formula, symmetry, theory, remark, alloy formation enthalpy from the P4/mbm parent compounds Ta2IrCo2 and V2IrCo2 [meV atom⁻¹]
TaVIrCo2, "Cmmm, orthorhombic", SCAN+rVV10, doubtful: it includes the strain energy of another functional's geometry, 29.87